Relaxed structures from a DFT study of amorphous Ru60Al15O25; melt-quenched

They can include metastable forms, forms that only their symmetry keeps from distorting, and reference structures, such as a clean host or a free molecule. Many lattices were held, and may come from another functional. Learned potentials proposed many of the starting structures, and made any amorphous part.

A cell of the glass (21 Al, 35 O and 84 Ru atoms), relaxed in PBEsol with its volume free:
140
Lattice="12.1498 0 0 0 12.1498 0 0 0 12.1498" pbc="T T T"
Ru 1.275 0.863 0.257
Ru 10.74 1.418 0.256
Ru 7.851 2.967 0.347
Ru 1.967 5.199 0.328
Ru 7.58 10.792 0.271
Ru 5.017 6.684 0.545
Ru 10.149 7.17 0.629
Ru 4.429 9.658 0.676
Ru 7.486 7.817 0.822
Ru 11.784 11.166 0.828
Ru 4.215 4.13 0.856
Ru 0.475 3.102 1.028
Ru 10.155 3.915 1.067
Ru 3.509 12.027 1.082
Ru 9.665 9.523 1.343
Ru 5.151 1.773 1.39
Ru 2.229 7.943 1.37
Ru 0.083 6.208 1.636
Ru 12.146 8.719 1.608
O 6.196 9.194 1.829
Ru 2.781 2.116 1.993
O 8.375 10.898 2.071
Al 8.601 5.655 2.447
Ru 1.783 10.367 2.439
Ru 3.298 6.142 2.47
Ru 0.549 0.594 2.637
O 5.281 6.594 2.6
Ru 10.708 2.051 2.706
O 7.669 7.128 2.745
Ru 1.8 4.321 2.845
O 6.397 1.899 2.855
Al 5.619 4.753 2.854
O 7.41 4.437 3.114
Ru 11.483 4.265 3.241
Ru 11.367 10.409 3.162
Al 7.159 10.76 3.329
O 8.958 1.629 3.404
Al 6.203 8.051 3.356
Al 4.103 10.611 3.357
O 5.576 11.543 3.389
Ru 10.833 7.664 3.496
O 9.916 5.687 3.717
Al 7.715 2.854 3.898
Ru 2.749 8.307 3.927
Ru 1 6.54 3.978
O 4.702 9.027 3.96
Ru 2.482 0.228 4.12
O 7.319 9.253 4.179
Al 5.901 0.897 4.412
Ru 2.521 2.688 4.523
O 5.213 4.89 4.587
O 7.635 12.009 4.556
Al 9.306 0.481 4.712
Ru 0.066 2.19 4.667
Ru 0.584 8.974 4.692
O 4.115 1.335 4.782
O 10.278 11.144 4.762
Ru 3.187 5.458 4.99
O 6.533 2.512 5.19
O 5.965 7.464 5.241
Ru 0.237 11.614 5.202
O 8.947 3.256 5.338
Al 9.625 4.852 5.265
Ru 0.923 4.449 5.362
Al 6.317 5.794 5.649
O 8.076 5.72 5.718
O 9.848 8.102 5.72
Al 4.494 8.475 5.78
Ru 2.381 10.422 5.789
Al 7.117 8.972 5.9
Al 9.929 9.86 5.971
O 5.839 0.277 6.159
Ru 11.807 7.154 6.192
Ru 2.151 7.388 6.401
O 8.279 10.24 6.382
O 8.939 0.766 6.468
Ru 1.692 0.987 6.474
O 5.617 9.689 6.547
O 10.416 5.701 6.586
Al 7.458 11.818 6.564
Al 4.207 0.786 6.654
Al 6.044 3.087 6.776
Al 9.016 6.85 6.781
Al 8.948 2.45 6.945
Ru 2.605 3.375 7.005
O 5.814 4.862 7.081
Ru 0.098 2.811 7.214
O 7.552 7.829 7.152
Ru 0.387 9.56 7.168
O 4.51 2.452 7.364
O 10.75 10.641 7.36
Ru 1.134 5.404 7.606
Ru 3.767 5.594 7.641
O 10.361 3.168 7.686
Ru 11.939 0.095 7.811
O 7.415 2.637 7.799
Ru 3.035 9.14 7.927
Al 5.347 10.502 8.149
O 4.237 11.915 8.135
O 6.919 11.401 8.266
Ru 2.259 11.468 8.447
O 9.128 6.801 8.615
Ru 12.113 7.528 8.687
Al 7.774 8.071 8.868
Ru 1.737 1.902 9.007
Ru 11.098 4.478 9.023
Ru 5.848 5.104 9.13
Ru 2.344 7.017 9.141
O 8.812 9.556 9.139
Ru 3.882 3.356 9.302
Ru 4.803 7.73 9.278
Ru 10.853 10.387 9.334
Ru 8.43 5.11 9.577
Ru 1.239 9.45 9.71
Al 7.791 10.985 9.729
Ru 10.31 0.86 9.802
Ru 7.291 2.968 9.832
Ru 1.48 4.566 9.962
Ru 10.429 6.843 10.222
Ru 3.789 10.124 10.242
Ru 0.518 11.955 10.268
Ru 12.109 2.553 10.608
Ru 3.919 5.593 10.622
Ru 3.102 0.399 10.695
Ru 9.646 3.142 10.739
Ru 6.747 6.847 10.726
Ru 6.143 9.204 11.011
Ru 5.155 2.155 11.118
Ru 8.785 8.73 11.145
Ru 0.783 7.115 11.272
Ru 3.243 7.954 11.313
Ru 7.965 0.873 11.387
Ru 11.336 9.059 11.433
Ru 2.57 2.856 11.469
Ru 11.613 4.94 11.476
Ru 9.839 11.274 11.501
Ru 6.183 4.551 11.638
Ru 5.508 11.908 11.64
Ru 8.567 5.412 11.945
Ru 1.936 10.319 12.029

A cell of the glass (21 Al, 35 O and 84 Ru atoms), relaxed in PBEsol with its volume free:
140
Lattice="12.2006 0 0 0 12.2006 0 0 0 12.2006" pbc="T T T"
Ru 4.396 4.67 0.017
Ru 4.239 2.123 0.098
Ru 6.694 2.739 0.07
Ru 9.08 3.966 0.052
Ru 1.034 10.299 0.337
Ru 10.815 11.042 0.306
Ru 11.289 8.545 0.427
Ru 8.794 1.38 0.497
Ru 8.051 11.145 0.512
Ru 5.564 12.134 0.484
Ru 9.417 6.585 0.649
Ru 6.931 5.333 0.745
Ru 0.237 6.393 0.746
Ru 2.885 6.506 0.822
Ru 7.082 7.899 1.034
Ru 2.773 0.333 1.194
Ru 0.099 0.723 1.421
Ru 0.201 3.745 1.407
Ru 4.297 8.693 1.375
Ru 2.796 3.504 1.604
O 0.263 9.151 2.039
Ru 10.433 2.462 2.052
Ru 5.099 6.266 2.111
Ru 5.394 3.63 2.187
Ru 10.243 4.882 2.203
O 7.609 9.627 2.19
Ru 9.769 12.128 2.235
Ru 8.045 3.376 2.313
Ru 7.184 0.68 2.394
O 1.491 6.724 2.434
Al 5.987 10.45 2.42
Ru 4.787 1.294 2.47
Ru 8.323 6.346 2.832
O 3.017 8.847 3.049
Al 12.065 10.63 3.008
O 1.409 3.832 3.114
O 3.258 0.347 3.24
Al 1.302 8.33 3.294
O 0.174 0.128 3.432
Al 8.84 9.586 3.436
Al 2.157 5.456 3.491
O 10.397 10.441 3.703
O 3.83 5.823 3.768
Ru 6.713 4.856 3.911
O 8.916 7.902 3.922
Ru 9.138 1.882 4.049
Ru 6.508 2.294 4.219
O 5.515 10.396 4.163
Al 4.085 9.302 4.333
O 0.934 9.864 4.272
Ru 9.077 4.552 4.555
O 0.379 7.499 4.713
Ru 4.527 3.717 4.809
Al 3.213 0.905 4.922
Al 1.107 3.481 4.914
Al 7.802 12.12 4.904
O 11.638 4.272 4.973
Al 5.016 6.291 5.024
O 8.307 10.283 5.027
Al 0.268 0.268 5.181
O 2.702 2.61 5.173
O 1.642 5.234 5.166
O 4.416 7.899 5.336
O 0.085 1.993 5.521
Al 12.144 5.928 5.496
O 10.128 6.088 5.639
Al 9.386 7.683 5.613
O 1.91 0.003 5.671
O 9.486 0.27 5.688
Al 10.709 2.912 5.705
Al 0.146 9.068 5.657
O 3.634 10.294 5.74
Al 10.101 10.675 5.691
O 10.62 8.902 5.903
O 4.555 0.522 6.045
Al 5.283 11.038 5.953
O 11.777 11.135 6.091
Ru 8.064 2.757 6.223
Ru 6.407 4.598 6.424
O 6.93 11.707 6.457
Al 2.175 10.697 6.601
Ru 5.539 2.312 6.713
O 8.186 8.202 6.77
O 5.61 6.512 6.917
O 5.928 9.59 6.863
Al 7.677 9.937 6.909
Al 4.959 8.162 7.048
O 1.29 9.197 6.997
Ru 8.947 5.14 7.088
Ru 2.943 2.991 7.268
O 0.154 6.133 7.27
O 9.298 10.681 7.417
Al 9.307 0.352 7.648
Ru 0.378 2.887 7.582
Ru 9.843 3.018 8.09
O 3.649 8.652 8.091
O 2.6 11.525 8.124
Ru 4.055 0.802 8.164
Ru 6.787 0.631 8.346
Ru 11.553 7.633 8.411
Ru 4.759 4.229 8.494
Ru 1.754 4.884 8.47
Ru 6.781 5.963 8.523
Ru 7.163 3.24 8.561
Ru 11.353 5.015 8.638
Ru 8.799 7.353 8.557
Ru 1.391 0.915 8.843
Ru 1.888 8.238 8.878
Ru 11.735 11.207 9.05
Ru 11.12 1.402 9.299
Ru 9.851 9.539 9.331
Ru 6.607 8.485 9.635
Ru 9.017 4.923 9.737
Ru 5.307 2.155 9.944
Ru 2.021 10.63 9.912
Ru 7.635 10.585 9.929
Ru 0.523 3.234 9.963
Ru 4.177 8.928 10.005
Ru 3.043 3.332 10.07
Ru 5.169 11.538 10.114
Ru 3.311 6.049 10.236
Ru 8.865 2.349 10.311
Ru 0.719 6.572 10.343
Ru 12.161 9.107 10.386
Ru 10.301 7.178 10.486
Ru 3.107 0.663 10.622
Ru 6.285 4.595 10.551
Ru 9.708 11.976 10.63
Ru 7.211 0.603 10.861
Ru 7.745 6.799 10.905
Ru 0.493 0.092 11.154
Ru 11.25 4.825 11.389
Ru 2.231 8.318 11.502
Ru 1.718 4.634 11.737
Ru 5.167 7.178 11.742
Ru 11.159 2.2 11.803
Ru 9.041 8.999 11.761
Ru 5.89 9.688 11.791
Ru 3.561 10.608 11.968
Ru 1.573 2.157 12.062

A cell of the glass (21 Al, 35 O and 84 Ru atoms), relaxed in PBEsol with its volume free:
140
Lattice="12.1951 0 0 0 12.1951 0 0 0 12.1951" pbc="T T T"
Ru 11.048 8.402 0.077
Ru 5.14 1.222 0.2
Ru 9.081 9.994 0.18
Ru 1.987 5.062 0.521
Ru 6.603 6.17 0.644
Ru 7.547 12.14 0.722
Ru 6.033 3.653 0.82
Ru 5.287 10.818 0.837
Ru 2.522 0.752 0.863
Ru 2.639 7.515 1.048
Ru 8.449 7.699 1.015
Ru 2.581 10.305 0.988
Ru 3.363 3.115 1.231
Ru 0.008 6.356 1.313
Ru 5.131 8.088 1.389
Ru 10.197 4.016 1.5
Ru 8.386 2.256 1.573
Ru 4.364 5.722 1.608
Ru 10.982 1.626 1.791
Ru 0.648 8.827 1.809
Ru 11.978 11.028 1.843
Ru 7.36 9.754 1.93
Ru 0.716 3.486 1.975
Ru 9.483 11.688 2.11
Ru 10.277 9.166 2.323
Ru 7.962 4.663 2.395
Ru 9.927 6.544 2.459
O 2.42 11.752 2.551
Al 5.48 2.045 2.701
O 5.848 10.928 2.933
Ru 1.776 5.78 3.06
O 0.238 1.92 3.16
Al 4.093 11.412 3.177
O 7.063 1.388 3.334
O 3.632 5.092 3.287
O 5.088 8.126 3.437
Al 1.213 0.522 3.539
O 4.509 0.874 3.632
Ru 11.628 4.93 3.574
Ru 12.118 7.397 3.653
O 5.763 3.491 3.848
Al 7.193 11.847 3.808
Ru 9.602 3.393 3.869
O 7.907 9.279 3.911
O 12.179 11.495 3.873
Al 6.699 8.026 4.249
O 9.023 11.777 4.183
Ru 9.161 5.639 4.57
O 10.722 9.215 4.616
Al 4.428 4.404 4.707
O 3.657 10.488 4.654
O 7.371 6.517 4.818
Al 4.233 8.842 4.834
O 2.294 0.638 4.876
Al 6.97 2.597 4.903
Al 9.138 10.065 5.034
O 8.711 2.13 5.136
Al 4.042 1.226 5.324
O 3.676 2.929 5.38
Al 11.886 10.579 5.378
O 6.92 11.29 5.487
O 1.308 9.766 5.573
Al 9.622 0.699 5.733
O 5.094 5.776 5.717
Ru 0.882 5.904 5.651
Ru 10.765 7.285 5.749
O 5.793 8.698 5.702
O 5.851 1.445 5.789
O 2.774 5.122 5.819
Al 2.356 11.292 5.815
O 3.163 7.943 5.898
Ru 10.997 4.695 5.996
O 10.3 11.169 6.12
O 6.811 3.832 6.238
Al 6.793 5.653 6.297
O 10.973 1.65 6.446
Al 1.421 8.253 6.503
O 8.402 9.283 6.52
Al 6.715 9.862 6.613
O 0.675 11.847 6.571
O 3.687 0.033 6.707
Al 3.737 6.432 6.695
Al 2.846 3.595 6.803
Al 6.646 0.312 6.898
O 1.423 2.608 6.991
O 8.485 0.402 7.17
Al 0.299 1.276 7.298
Ru 9.21 5.417 7.549
Ru 10.851 8.976 7.719
Al 6.085 3.358 7.817
O 4.3 3.629 7.822
O 6.069 11.047 7.755
Ru 10.318 3.088 7.899
Ru 11.587 6.509 7.911
Ru 8.595 7.742 7.94
Ru 0.491 4.206 7.98
O 6.545 1.63 8.216
Ru 9.663 11.165 8.241
Ru 0.339 10.905 8.423
Ru 1.821 6.288 8.479
Ru 3.667 0.247 8.632
Ru 8.564 1.532 8.926
Ru 6.879 5.666 8.855
Ru 0.693 8.445 9.047
Ru 4.232 5.34 9.095
Ru 3.883 8.077 9.051
Ru 6.478 8.298 9.059
Ru 4.933 10.331 9.265
Ru 8.523 3.899 9.502
Ru 2.404 10.256 9.515
Ru 11.04 0.459 9.648
Ru 10.758 4.922 9.637
Ru 1.583 0.737 9.747
Ru 5.18 1.538 9.826
Ru 12.074 2.68 9.811
Ru 10.373 7.651 9.854
Ru 8.545 9.52 9.876
Ru 1.912 4.32 10.191
Ru 11.116 10.095 10.32
Ru 6.088 3.896 10.467
Ru 8.836 11.916 10.645
Ru 5.457 6.823 10.748
Ru 8.075 6.981 10.68
Ru 2.814 6.728 10.802
Ru 6.274 11.679 10.831
Ru 0.301 6.458 10.862
Ru 3.106 2.266 11.095
Ru 3.605 11.7 11.221
Ru 7.482 1.874 11.258
Ru 10.068 2.313 11.533
Ru 4.13 4.673 11.542
Ru 1.297 8.835 11.472
Ru 4.031 9.062 11.481
Ru 0.924 11.307 11.495
Ru 6.668 9.059 11.607
Ru 11.973 4.157 11.817
Ru 10.178 6.026 11.95
Ru 8.293 4.299 12.001
Ru 0.523 1.707 12.107
Ru 10.821 12.109 12.163
